At the PBE level, HfTaN2 (space group P-6) shows a density of 13.32 g/cm³, a mean distance to the nearest neighbour of 2.154 Å, a lattice constant a of 5.296 Å, a lattice constant c of 5.968 Å and a mean distance from Ta to its 6 nearest neighbours of 2.189 Å.